Computed values

r2SCAN+SOC gives Pb₂Si₃C₃ in Pm a volume of 16.5 Å³ per atom. MACE-MPA-0 (machine-learned potential) predicts that CoPt₂Mg in C2/m has a volume of 14.6 Å³ per atom.